Calculated properties

We ran rVV10 on carbon ditelluride (P4₂/mnm, tetragonal) and found that its theoretical band gap is 0.4 eV.
When Cs2NaNbOF5 (I4mm) (-0.5% uniaxial strain along [110]) is calculated with SevenNet-0 (machine-learned potential), the volume is 18 Å³ per atom.
When Zr4GaSiC2 (P-6m2) is calculated with r²SCAN, the formation energy is -0.9 eV per atom.
When PdPt2Si4 (R-3m) is calculated with r²SCAN, the volume is 16 Å³ per atom.
We ran GGA-PBEsol on MgZrRuRh (P4̄3m, cubic) and found that its volume is 16 Å³ per atom.
We ran PET-OMat-S (machine-learned potential) on CaAg2AlSe4 (I222) (remark: without LO-TO splitting) and found that its highest zone-center phonon is 342 cm⁻¹.
When Zr₃VC₂P₂ (P3̄m1, trigonal) is calculated with r²SCAN, the volume is 15 Å³ per atom.
We ran PBEsol+DMFT on CuPbMg2O4 (Pmm2) (on the lattice of CdPbMg2O4) and found that its largest lasting moment of a d shell in the paramagnet is 0.861 μB and its largest instantaneous moment of a d shell is 0.946 μB.